Calculated properties

r2SCAN on HSE06 geometries run on corundum (Al2O3), Mo on the Al site (Mo(Al)), charge +2, spin 1/2, about C1 symmetry, nucleus: O with 3 Al at 1.89 to 2.07 Å and 1 Mo at 2.02 Å, 2.02 Å from the atom with the most spin (remark: in a test radical the isotropic part was over 25% off the all-electron value) finished: isotropic part of the ¹⁷O hyperfine tensor = -7.58 MHz, anisotropic ¹⁷O hyperfine coupling constant b (A∥ = a + 2b) = -6.30 MHz